Simulation summary

[DFT-r2SCAN] TiFeIrIn [F-43m]: max. Γ phonon freq. (computed cell) = 278.1 cm⁻¹
[DFT-PBEsol] AsGa2In2P3 [Pm]: max. Γ phonon freq. (computed cell) = 360.7 cm⁻¹